[PBEsol] Nb6GaTe (Pm-3), (111) surface: work function φ = 3.72 eV
[PBEsol] TaRu3C(111) (Pm-3m): work function φ = 5.13 eV
[r2SCAN] Nd3InC(110) (Pm-3m): work function φ = 2.22 eV
[r2SCAN] Nb3GeC(131) (Cmcm): work function φ = 4.15 eV
[r2SCAN] TaNiAs2(100) (Pnma), NM calculation: work function φ = 4.41 eV
[r2SCAN] La3CuGe2 (Pnma), (100) surface: work function φ = 3.00 eV
[r2SCAN] Sn6As2P3S(010) (Cmmm): work function φ = 4.44 eV
[r2SCAN] WNiP2(10-10) (P6_3/mmc), NM calculation: work function φ = 5.06 eV
[r2SCAN] ZrCu2Cd(210) (Fm-3m): work function φ = 3.81 eV
[PBEsol] Sn9P8S (I4/mmm), (001) surface: work function φ = 4.42 eV
[r2SCAN] ThRu3C(111) (Pm-3m): work function φ = 4.19 eV
[r2SCAN] PrCu2Si2(103) (I4/mmm): work function φ = 3.97 eV